Relaxed structures from a DFT study of an ordered monolayer of the alcohol C10H5F17O (R-OH → RO* + ½ H2, R = 1H,1H,2H,2H-perfluorodecyl) on bare Rh(111)

They can include metastable forms, forms that only their symmetry keeps from distorting, and reference structures, such as a clean host or a free molecule. Many lattices were held, and may come from another functional. Learned potentials proposed many of the starting structures, and made any amorphous part.

A slab (20 C, 34 F, 8 H, 2 O and 40 Rh atoms), relaxed in rev-vdW-DF2 with the first 20 atoms held:
104
Lattice="-9.3749 6.9591 0 -2.6785 -4.6394 0 0 0 42" pbc="T T F"
Rh -2.678 -3.093 1
Rh -6.696 -0.773 1
Rh -4.018 -0.773 1
Rh -1.339 -0.773 1
Rh -10.714 1.546 1
Rh -8.036 1.546 1
Rh -5.357 1.546 1
Rh -2.678 1.546 1
Rh -9.375 3.866 1
Rh -6.696 3.866 1
Rh -5.357 -1.546 3.187
Rh -2.679 -1.546 3.187
Rh -9.375 0.773 3.187
Rh -6.696 0.773 3.187
Rh -4.018 0.773 3.187
Rh -1.339 0.773 3.187
Rh -10.714 3.093 3.187
Rh -8.036 3.093 3.187
Rh -5.357 3.093 3.187
Rh -9.375 5.413 3.187
Rh -2.676 -4.632 5.347
Rh -5.352 -0.003 5.339
Rh -4.016 2.312 5.349
Rh -10.709 4.643 5.343
Rh -8.027 4.635 5.348
Rh -4.018 -2.296 5.394
Rh -8.037 -0.003 5.352
Rh -2.655 -0.004 5.391
Rh -9.393 2.331 5.421
Rh -6.679 2.306 5.394
Rh -2.691 -3.071 7.52
Rh -6.73 -0.797 7.505
Rh -1.349 -0.762 7.55
Rh -8.044 1.539 7.531
Rh -2.645 1.56 7.511
Rh -6.664 3.841 7.529
Rh -4.042 -0.767 7.594
Rh -5.373 1.513 7.59
Rh -10.679 1.56 7.572
Rh -9.368 3.839 7.563
O -9.376 5.398 9.008
O -4.56 0.459 9.246
H -6.287 -0.64 9.746
C -5.47 -0.04 10.232
H -1.443 0.027 10.291
H -6.428 1.896 10.269
C -9.504 5.267 10.436
H -10.146 4.389 10.624
H -4.914 -0.72 10.9
H -8.503 5.069 10.85
C -0.752 -0.423 11.029
C -6.073 1.139 10.993
F -8.379 0.493 11.05
H -2.666 -4.313 11.286
H -5.31 1.61 11.634
C -7.255 0.716 11.839
F -2.683 -1.503 11.881
F -2.712 1.285 12.242
C -1.556 -0.785 12.26
F -7.739 2.99 12.259
F -6.988 -0.471 12.495
C -7.632 1.785 12.904
F -9.997 2.122 13.006
C -2.027 0.446 13.092
F -10.19 5.35 13.084
F -3.581 -3.549 13.523
C -8.966 1.543 13.703
F -9.201 0.206 13.789
F -6.586 1.852 13.785
F -4.138 -0.34 13.863
C -2.939 0.132 14.329
F -3.869 2.309 14.511
F -2.334 -0.841 15.065
F -8.312 3.328 15.148
C -8.938 2.119 15.162
C -3.236 1.363 15.263
F -10.877 3.49 15.343
F -8.49 5.931 15.43
F -4.737 -2.76 15.721
C -10.355 2.319 15.808
F -8.218 1.25 15.93
F -5.355 0.613 16.088
C -4.124 1.02 16.518
F -4.71 3.324 16.81
F -3.536 -0.001 17.204
F -0.653 0.002 17.401
C -10.318 2.378 17.373
C -4.319 2.221 17.512
F -2.334 -2.693 17.816
F -9.29 3.194 17.753
F -10.093 1.119 17.853
C -11.64 2.919 18.011
F -5.802 -2.156 18.118
F -6.631 2.034 18.059
C -5.393 1.956 18.623
F -5.22 0.706 19.146
F -8.079 -0.398 19.356
C -11.777 2.655 19.546
C -5.36 2.97 19.814
F -9.293 5.982 19.797
F -3.47 -3.615 20.008
F -10.67 3.072 20.201
F -6.445 2.753 20.59
F -4.253 2.806 20.567

A slab (20 C, 34 F, 8 H, 2 O and 40 Rh atoms), relaxed in rev-vdW-DF2 with the first 20 atoms held:
104
Lattice="-9.3749 6.9591 0 -2.6785 -4.6394 0 0 0 42" pbc="T T F"
Rh -2.678 -3.093 1
Rh -6.696 -0.773 1
Rh -4.018 -0.773 1
Rh -1.339 -0.773 1
Rh -10.714 1.546 1
Rh -8.036 1.546 1
Rh -5.357 1.546 1
Rh -2.678 1.546 1
Rh -9.375 3.866 1
Rh -6.696 3.866 1
Rh -5.357 -1.546 3.187
Rh -2.679 -1.546 3.187
Rh -9.375 0.773 3.187
Rh -6.696 0.773 3.187
Rh -4.018 0.773 3.187
Rh -1.339 0.773 3.187
Rh -10.714 3.093 3.187
Rh -8.036 3.093 3.187
Rh -5.357 3.093 3.187
Rh -9.375 5.413 3.187
Rh -5.349 -0.004 5.343
Rh -4.011 2.316 5.348
Rh -10.717 4.631 5.343
Rh -4.02 -2.328 5.354
Rh -8.015 -0.004 5.391
Rh -2.682 -0.019 5.436
Rh -0.012 -0.009 5.357
Rh -9.374 2.336 5.381
Rh -6.688 2.324 5.354
Rh -8.028 4.637 5.354
Rh -2.705 -3.129 7.506
Rh -2.672 1.501 7.526
Rh -10.67 1.559 7.504
Rh -8.032 1.567 7.527
Rh -5.36 1.583 7.503
Rh -6.671 3.864 7.529
Rh -6.685 -0.752 7.577
Rh -4.04 -0.775 7.592
Rh -1.353 -0.825 7.597
Rh -9.376 3.87 7.598
O -5.383 -1.026 9.212
O -10.054 5.002 9.252
H -8.173 5.891 9.644
H -5.289 0.971 9.846
H -0.773 0.489 10.226
C -9.107 5.546 10.175
H -7.561 -0.252 10.32
C -5.403 -0.057 10.27
H -4.539 -0.255 10.923
C -0.29 -0.213 10.932
H -8.791 4.736 10.856
C -6.722 -0.172 11.037
F -7.21 2.159 11.08
H -11.51 2.641 11.418
F -2.395 -1.227 11.463
H -6.722 -1.071 11.672
C -6.956 1.059 11.887
C -1.279 -0.614 12.007
F -2.569 1.372 12.019
F -9.316 0.95 12.155
F -5.823 1.368 12.621
C -1.784 0.605 12.852
C -8.148 0.915 12.887
F -10.068 5.422 12.85
F -3.377 -3.288 13.213
F -8.082 3.228 13.42
F -8.049 -0.304 13.494
F -3.766 -0.336 13.765
C -8.228 2.004 14.003
C -2.598 0.265 14.149
F -10.458 2.842 14.193
F -3.619 2.411 14.28
C -9.582 2.002 14.817
F -7.43 5.387 14.812
F -1.875 -0.608 14.905
F -7.194 1.795 14.869
C -2.943 1.507 15.049
F -4.456 -2.566 15.483
F -5.007 0.681 15.939
C -3.794 1.172 16.326
C -9.415 2.448 16.31
F -8.591 3.535 16.354
F -7.171 -1.178 16.534
F -1.777 -2.902 16.579
F -9.038 6.553 16.696
F -3.136 0.215 17.041
F -8.844 1.414 16.994
C -10.757 2.829 17.024
C -4.039 2.405 17.272
F -5.532 -1.887 17.853
F -6.335 2.164 17.859
C -5.088 2.129 18.405
C -10.632 2.872 18.587
F -3.614 -3.824 18.915
F -4.875 0.894 18.946
F -9.461 3.486 18.933
F -2.379 -2.004 19.039
F -7.797 -0.213 19.105
F -10.621 1.594 19.064
C -2.418 -3.327 19.306
C -5.06 3.162 19.58
F -6.622 -1.618 20.325
F -6.136 2.943 20.369
F -2.29 -3.499 20.64

A slab (20 C, 34 F, 8 H, 2 O and 40 Rh atoms), relaxed in rev-vdW-DF2 with the first 20 atoms held:
104
Lattice="-9.3749 6.9591 0 -2.6785 -4.6394 0 0 0 42" pbc="T T F"
Rh -2.678 -3.093 1
Rh -6.696 -0.773 1
Rh -4.018 -0.773 1
Rh -1.339 -0.773 1
Rh -10.714 1.546 1
Rh -8.036 1.546 1
Rh -5.357 1.546 1
Rh -2.678 1.546 1
Rh -9.375 3.866 1
Rh -6.696 3.866 1
Rh -5.357 -1.546 3.187
Rh -2.679 -1.546 3.187
Rh -9.375 0.773 3.187
Rh -6.696 0.773 3.187
Rh -4.018 0.773 3.187
Rh -1.339 0.773 3.187
Rh -10.714 3.093 3.187
Rh -8.036 3.093 3.187
Rh -5.357 3.093 3.187
Rh -9.375 5.413 3.187
Rh -2.675 -4.632 5.346
Rh -5.352 -0.003 5.339
Rh -4.015 2.312 5.348
Rh -10.709 4.643 5.342
Rh -8.027 4.635 5.349
Rh -4.018 -2.296 5.394
Rh -8.037 -0.003 5.352
Rh -2.655 -0.004 5.39
Rh -9.392 2.331 5.421
Rh -6.678 2.305 5.394
Rh -2.691 -3.071 7.52
Rh -6.732 -0.798 7.501
Rh -1.35 -0.762 7.548
Rh -8.044 1.54 7.533
Rh -2.646 1.56 7.512
Rh -6.664 3.84 7.529
Rh -4.043 -0.767 7.595
Rh -5.375 1.511 7.591
Rh -10.679 1.56 7.575
Rh -9.368 3.84 7.563
O -9.378 5.399 9.009
O -4.564 0.453 9.247
H -6.302 -0.629 9.747
C -5.475 -0.045 10.233
H -1.468 0.017 10.278
H -6.379 1.918 10.297
C -9.509 5.275 10.437
H -10.143 4.392 10.628
H -4.925 -0.738 10.892
H -8.508 5.089 10.857
C -0.772 -0.418 11.02
F -8.375 0.536 11.025
C -6.055 1.136 11.009
H -2.694 -4.297 11.27
H -5.288 1.572 11.671
C -7.26 0.731 11.833
F -2.7 -1.496 11.883
F -2.714 1.303 12.24
F -7.719 3.008 12.25
C -1.572 -0.777 12.254
F -7.027 -0.465 12.485
C -7.633 1.801 12.896
F -9.989 2.205 12.998
C -2.037 0.456 13.088
F -10.203 5.36 13.077
F -3.588 -3.548 13.524
F -9.255 0.247 13.73
C -8.978 1.577 13.682
F -6.594 1.855 13.786
F -4.156 -0.317 13.858
C -2.953 0.146 14.324
F -3.883 2.325 14.513
F -2.354 -0.832 15.057
C -8.943 2.112 15.157
F -8.295 3.31 15.18
C -3.247 1.377 15.261
F -10.864 3.504 15.359
F -8.507 5.948 15.4
F -4.747 -2.745 15.718
C -10.36 2.317 15.802
F -8.244 1.208 15.903
F -5.373 0.656 16.082
C -4.133 1.031 16.514
F -4.64 3.35 16.848
F -3.564 -0.012 17.184
F -0.666 0.02 17.384
C -10.331 2.339 17.371
C -4.298 2.218 17.529
F -2.302 -2.706 17.838
F -10.142 1.064 17.822
F -9.285 3.117 17.779
F -6.623 2.088 18.044
C -11.643 2.901 18.012
F -5.78 -2.215 18.156
C -5.395 1.963 18.62
F -5.263 0.696 19.115
F -8.047 -0.41 19.411
C -11.8 2.617 19.541
C -5.352 2.946 19.836
F -9.336 5.944 19.773
F -3.489 -3.645 20
F -10.695 3.011 20.213
F -6.446 2.728 20.6
F -4.253 2.743 20.592

A slab (10 C, 17 F, 4 H, 1 O and 24 Rh atoms), relaxed in rev-vdW-DF2 with the first 12 atoms held:
56
Lattice="-6.6964 2.3197 0 -2.6785 -4.6394 0 0 0 42" pbc="T T F"
Rh -5.357 -3.093 1
Rh -2.679 -3.093 1
Rh -6.696 -0.773 1
Rh -4.018 -0.773 1
Rh -1.339 -0.773 1
Rh -5.357 1.546 1
Rh -4.018 -3.866 3.187
Rh -8.036 -1.547 3.187
Rh -5.357 -1.547 3.187
Rh -2.679 -1.547 3.187
Rh -6.696 0.773 3.187
Rh -4.018 0.773 3.187
Rh -4.012 -2.327 5.34
Rh -2.675 -0.002 5.348
Rh -6.677 -2.336 5.391
Rh -1.356 -2.331 5.388
Rh -5.357 -0.008 5.353
Rh -6.692 2.31 5.355
Rh -6.714 -0.773 7.524
Rh -1.327 -0.814 7.511
Rh -4.02 -0.731 7.501
Rh -5.344 1.534 7.524
Rh -5.337 -3.066 7.585
Rh -2.695 -3.09 7.59
O -4.011 -3.257 9.233
H -3.92 -1.215 9.729
C -4.017 -2.22 10.22
H -6.157 -2.496 10.319
F -5.869 0.025 10.783
H -3.134 -2.356 10.867
C -5.324 -2.288 11.015
C -5.618 -0.974 11.708
H -5.289 -3.099 11.761
F -7.907 -1.548 11.937
F -1.057 -1.2 12.38
F -4.522 -0.557 12.445
C -6.846 -1.066 12.666
C -7.298 0.271 13.355
F -6.531 -1.983 13.63
F -2.848 -2.702 13.776
F -6.215 0.837 13.962
F -2.463 0.065 14.267
C -1.744 -2.218 14.425
C -2.13 -0.89 15.183
F -8.048 -0.807 15.361
F -4.416 -1.515 15.517
F -1.037 -0.468 15.884
F -4.165 1.182 16.007
C -3.325 -1.051 16.195
C -3.747 0.269 16.928
F -2.969 -1.966 17.144
F -6.022 -0.387 17.378
F -2.674 0.778 17.603
C -4.908 0.103 17.967
F -5.19 1.323 18.478
F -4.549 -0.718 18.976

A slab (10 C, 17 F, 4 H, 1 O and 24 Rh atoms), relaxed in rev-vdW-DF2 with the first 12 atoms held:
56
Lattice="-6.6964 2.3197 0 -2.6785 -4.6394 0 0 0 42" pbc="T T F"
Rh -5.357 -3.093 1
Rh -2.679 -3.093 1
Rh -6.696 -0.773 1
Rh -4.018 -0.773 1
Rh -1.339 -0.773 1
Rh -5.357 1.546 1
Rh -4.018 -3.866 3.187
Rh -8.036 -1.547 3.187
Rh -5.357 -1.547 3.187
Rh -2.679 -1.547 3.187
Rh -6.696 0.773 3.187
Rh -4.018 0.773 3.187
Rh -6.692 -2.318 5.347
Rh -5.354 0.001 5.349
Rh -2.675 -0.001 5.343
Rh -4.036 -2.307 5.42
Rh -1.34 -2.32 5.353
Rh -6.679 2.31 5.392
Rh -2.682 -3.094 7.532
Rh -6.725 -0.761 7.515
Rh -1.327 -0.796 7.519
Rh -5.338 -3.084 7.565
Rh -4.025 -0.802 7.564
Rh -5.389 1.571 7.557
O -3.938 0.74 9.03
C -3.665 0.548 10.432
H -3.119 -0.405 10.54
H -5.775 0.082 10.632
F -8.358 -1.903 10.749
H -5.682 -3.275 10.767
C -4.958 0.5 11.247
C -8.049 -2.776 11.771
F -0.958 -1.047 12.031
H -4.819 -0.162 12.116
F -3.434 -2.972 12.436
F -6.998 -2.202 12.471
C -6.593 1.781 12.74
C -3.033 -3.839 13.42
F -2.64 0.224 13.744
F -6.265 0.887 13.723
F -1.969 -3.295 14.076
F -4.906 -1.71 14.333
C -4.219 -3.999 14.445
C -4.585 -2.684 15.235
F -1.216 -0.313 15.362
F -4.19 1.318 15.57
F -3.491 -2.283 15.945
F -6.598 -0.61 16.077
C -5.778 -2.854 16.247
C -6.201 -1.54 16.991
F -2.736 0.868 17.19
F -8.495 -2.159 17.389
F -5.132 -1.053 17.685
C -7.38 -1.712 18.009
F -7.645 -0.501 18.55
F -7.054 -2.568 18.998

A slab (10 C, 17 F, 4 H, 1 O and 24 Rh atoms), relaxed in rev-vdW-DF2 with the first 12 atoms held:
56
Lattice="-6.6964 2.3197 0 -2.6785 -4.6394 0 0 0 42" pbc="T T F"
Rh -5.357 -3.093 1
Rh -2.679 -3.093 1
Rh -6.696 -0.773 1
Rh -4.018 -0.773 1
Rh -1.339 -0.773 1
Rh -5.357 1.546 1
Rh -4.018 -3.866 3.187
Rh -8.036 -1.547 3.187
Rh -5.357 -1.547 3.187
Rh -2.679 -1.547 3.187
Rh -6.696 0.773 3.187
Rh -4.018 0.773 3.187
Rh -2.676 0 5.347
Rh -2.679 -4.616 5.387
Rh -6.691 -2.316 5.358
Rh -4.002 -2.324 5.366
Rh -1.34 -2.312 5.361
Rh -5.359 0.003 5.351
Rh -5.373 -3.098 7.523
Rh -6.693 -0.774 7.519
Rh -4.035 -0.753 7.513
Rh -1.346 -0.789 7.513
Rh -5.355 1.534 7.523
Rh -2.699 -3.103 7.611
H -4.782 -3.383 9.62
O -2.752 -2.825 9.559
H -4.504 -0.919 10.154
C -3.94 -3.011 10.283
F -6.705 -2.17 10.8
C -4.373 -1.693 10.937
H -3.785 -3.805 11.041
F -6.388 0.411 11.534
H -3.595 -1.348 11.635
C -5.683 -1.849 11.679
C -6.113 -0.565 12.458
F -5.595 -2.893 12.581
F -8.393 -1.237 12.714
F -1.612 -0.886 13.134
F -5.04 -0.159 13.208
C -7.338 -0.727 13.423
C -1.118 -1.711 14.11
F -6.99 -1.614 14.395
F -3.34 -2.416 14.569
F -6.741 1.214 14.695
F -2.979 0.372 15.05
C -2.239 -1.905 15.199
C -2.644 -0.587 15.959
F -1.809 -2.798 16.134
F -4.946 -1.184 16.271
F -1.562 -0.158 16.677
F -4.676 1.499 16.858
C -3.843 -0.758 16.955
C -4.261 0.545 17.717
F -3.515 -1.691 17.895
F -5.286 0.234 18.545
F -3.241 1.031 18.456

A slab (10 C, 17 F, 4 H, 1 O and 28 Rh atoms), relaxed in rev-vdW-DF2 with the first 14 atoms held:
60
Lattice="-1.3393 6.9591 0 -5.3571 -4.6394 0 0 0 42" pbc="T T F"
Rh -5.357 -3.093 1
Rh -4.018 -0.773 1
Rh -1.339 -0.773 1
Rh -5.357 1.546 1
Rh -2.679 1.546 1
Rh -4.018 3.866 1
Rh -1.339 3.866 1
Rh -5.357 -1.546 3.187
Rh -2.679 -1.546 3.187
Rh -4.018 0.773 3.187
Rh -1.339 0.773 3.187
Rh -5.357 3.093 3.187
Rh -2.679 3.093 3.187
Rh -1.339 5.413 3.187
Rh -4.016 -2.326 5.346
Rh -5.354 -0.002 5.348
Rh -2.674 0.004 5.338
Rh -3.996 2.31 5.384
Rh -1.342 2.322 5.358
Rh -2.676 4.659 5.385
Rh -1.339 6.953 5.354
Rh -5.316 -3.079 7.502
Rh -4.052 -0.794 7.508
Rh -5.359 1.542 7.529
Rh -4.011 3.847 7.528
Rh -1.342 3.89 7.524
Rh -1.363 -0.767 7.608
Rh -2.679 1.529 7.595
O -2.12 0.341 9.237
H -0.228 0.908 9.949
H -1.883 2.854 9.982
C -1.278 0.808 10.305
C -1.721 2.167 10.836
F -4.05 1.609 11.008
H -1.293 0.036 11.095
F -3.733 4.31 11.079
H -0.907 2.588 11.448
C -2.972 2.14 11.688
C -3.369 3.571 12.18
F -4.163 -1.249 12.557
F -5.633 3.041 12.715
F -2.249 4.143 12.725
F -2.768 1.347 12.803
C -4.523 3.653 13.237
C -3.585 -1.84 13.649
F -2.459 -1.15 13.987
F -5.459 0.368 14.184
F -4.13 2.979 14.353
F -5.719 -2.449 14.509
C -4.59 -1.761 14.856
C -4.997 -0.302 15.278
F -3.884 0.331 15.753
F -1.568 6.59 15.836
F -4.018 -2.354 15.942
F -1.895 3.833 15.91
C -6.106 -0.241 16.387
C -6.479 1.201 16.869
F -5.424 1.818 17.44
F -5.69 -0.941 17.482
F -2.112 5.739 17.785

A slab (10 C, 17 F, 4 H, 1 O and 28 Rh atoms), relaxed in rev-vdW-DF2 with the first 14 atoms held:
60
Lattice="-1.3393 6.9591 0 -5.3571 -4.6394 0 0 0 42" pbc="T T F"
Rh -5.357 -3.093 1
Rh -4.018 -0.773 1
Rh -1.339 -0.773 1
Rh -5.357 1.546 1
Rh -2.679 1.546 1
Rh -4.018 3.866 1
Rh -1.339 3.866 1
Rh -5.357 -1.546 3.187
Rh -2.679 -1.546 3.187
Rh -4.018 0.773 3.187
Rh -1.339 0.773 3.187
Rh -5.357 3.093 3.187
Rh -2.679 3.093 3.187
Rh -1.339 5.413 3.187
Rh -5.36 -0.004 5.339
Rh -2.674 -0.002 5.344
Rh -4.017 2.324 5.338
Rh -2.678 4.638 5.346
Rh -4.023 -2.293 5.392
Rh -6.675 2.308 5.386
Rh -1.36 2.302 5.39
Rh -5.359 -3.094 7.528
Rh -1.309 -0.791 7.53
Rh -5.375 1.553 7.542
Rh -4.014 3.899 7.52
Rh -1.365 3.851 7.527
Rh -4.017 -0.802 7.567
Rh -2.655 1.562 7.573
O -4.033 0.799 9.019
H -5.338 2.679 9.931
C -4.204 0.931 10.448
H -4.962 0.19 10.75
C -4.67 2.356 10.756
H -3.824 3.061 10.799
H -3.243 0.689 10.931
F -5.61 -2.871 11.179
F -6.496 1.521 12.028
C -5.464 2.445 12.038
C -4.775 -3.106 12.247
F -3.771 -2.173 12.211
F -1.766 3.346 12.737
F -4.667 2.159 13.127
C -5.603 -2.928 13.566
F -1.26 0.793 13.554
F -5.255 -0.572 13.707
C -0.887 3.131 13.766
F -3.181 4.939 14.298
F -4.78 -3.179 14.624
C -1.654 3.301 15.132
F -2.628 2.349 15.201
C -2.322 4.705 15.334
F -1.342 5.656 15.325
F -3.283 -0.385 15.892
F -0.766 3.109 16.15
F -4.14 3.938 16.694
C -3.129 4.852 16.672
C -2.435 -0.699 16.896
F -1.487 0.258 16.99
F -2.298 4.619 17.729
F -3.133 -0.73 18.054

A slab (10 C, 17 F, 4 H, 1 O and 28 Rh atoms), relaxed in rev-vdW-DF2 with the first 14 atoms held:
60
Lattice="-1.3393 6.9591 0 -5.3571 -4.6394 0 0 0 42" pbc="T T F"
Rh -5.357 -3.093 1
Rh -4.018 -0.773 1
Rh -1.339 -0.773 1
Rh -5.357 1.546 1
Rh -2.679 1.546 1
Rh -4.018 3.866 1
Rh -1.339 3.866 1
Rh -5.357 -1.546 3.187
Rh -2.679 -1.546 3.187
Rh -4.018 0.773 3.187
Rh -1.339 0.773 3.187
Rh -5.357 3.093 3.187
Rh -2.679 3.093 3.187
Rh -1.339 5.413 3.187
Rh -4.024 -2.328 5.347
Rh -1.343 2.319 5.349
Rh -5.358 -0.006 5.351
Rh -2.676 -0.006 5.363
Rh -0.019 -0.01 5.378
Rh -4.021 2.32 5.35
Rh -2.684 4.65 5.364
Rh -5.361 -3.095 7.521
Rh -4.027 -0.788 7.523
Rh -5.337 1.54 7.511
Rh -2.683 1.54 7.522
Rh -4.028 3.848 7.522
Rh -1.332 3.843 7.531
Rh -1.324 -0.798 7.621
O -1.604 -1.089 9.554
H -1.645 4.224 9.726
H -5.658 1.728 9.817
C -2.021 5.125 10.304
C -6.186 1.353 10.724
F -4.682 -0.489 10.909
F -3.266 1.836 10.91
H -2.549 4.723 11.191
H -6.553 2.235 11.272
C -5.19 0.609 11.581
C -3.987 1.498 12.03
F -1.001 1.9 12.359
F -2.541 -0.317 12.585
F -4.505 2.651 12.56
F -5.814 0.133 12.719
C -3.018 0.863 13.086
C -1.791 1.767 13.47
F -2.255 2.994 13.841
F -4.302 -2.252 13.971
F -0.411 -0.01 14.236
F -3.733 0.61 14.219
C -0.908 1.197 14.641
C -5.069 -2.519 15.068
F -5.581 -1.349 15.553
F -3.471 4.998 15.565
F -1.693 1.015 15.741
F -4.943 2.656 15.713
C -4.141 -3.136 16.172
C -2.946 -2.225 16.61
F -3.386 -1.062 17.135
F -4.881 -3.397 17.288
F -3.573 4.075 17.552
